We ran HSE06 hybrid DFT on Hg at the Cd position (Hg(Cd)) (next to 2 Se and 2 Te) in orthorhombic Cd₂MgSeTe₂ [#44] (1 out of 10) (remark: doubtful: it includes the strain energy of another functional's geometry) and found that its substitution energy is 0.8 eV.
When a neutral Sb vacancy (V(Sb)) (9-fold site) in tetragonal Zr₂GaSb₃ (zirconium gallium antimonide) [#115] (24-atom simulation cell) is calculated with DFT-LDA, the density of states within about 0.4 eV of the Fermi level is 0.492 states/eV per atom.